Simulation summary

## delafossite ScCuO2 (R-3m), pressure: 6 GPa
r²SCAN results
remark: doubtful
direction-averaged hole mass mh (harmonic mean): 0.931 m0

## Ga2SeS, sheet, -1% biaxial strain in its plane
GGA-PBE results
remark: doubtful
direction-averaged hole mass mh (harmonic mean): 2.117 m0

## MgZnO2 (R-3m)
GGA-PBEsol results
remark: doubtful
direction-averaged hole mass mh (harmonic mean): 1.147 m0

## Li5Cl4Br (I4/mmm), pressure: 8 GPa
PW91 results
direction-averaged hole mass mh (harmonic mean): 0.843 m0